Ni(111) (clean surface), ordered monolayer of the carboxylic acid C7H5F9O2 (R-COOH → RCOO* + ½ H2, R = 1H,1H,2H,2H-perfluorohexyl), areal density 3.21 nm⁻², 1-molecule supercell
functional: optB88-vdW on rev-vdW-DF2 geometries
remark: not checked against measurements; noisy by about 0.05 eV
work function of the unfunctionalized surface: 5.39 eV

bare θ-TaN(0001), ending in Ta, ordered monolayer of the carboxylic acid C13H26O2 (R-COOH → RCOO* + ½ H2, R = dodecyl), 4.48 molecules per nm², 1 per cell
functional: rev-vdW-DF2
remark: not checked against measurements
work function of the unfunctionalized surface: 5.32 eV

Al(111) (clean surface), ordered monolayer of the carboxylic acid C7H6O2 (R-COOH → RCOO* + ½ H2, R = phenyl), areal density 3.63 nm⁻², 1-molecule supercell
functional: BEEF-vdW on rev-vdW-DF2 geometries
remark: not checked against measurements
work function of the unfunctionalized surface: 4.29 eV

bare Ir(111), ordered monolayer of the alcohol C18H38O (R-OH → RO* + ½ H2, R = octadecyl), 3.93 molecules per nm², 1 per cell
functional: rev-vdW-DF2
remark: not checked against measurements
work function of the unfunctionalized surface: 5.78 eV